Task: estimate the r2SCAN+rVV10 result for a 180° wall with an (100) wall plane in the polar o-phase (Pca2_1) of HfO<sub>2</sub> (with the tetragonal pattern reversed and the polar layers in register, strained across the polar axis by 0% along a and -1.5% along b).
Answer: mean bond length d<sub>av</sub> of Hf away from the domain wall 2.137 angstrom, d<sub>mean</sub>(Hf) at the domain wall 2.147 angstrom and mean Hf bond length at the transition state for domain-wall motion 2.138 angstrom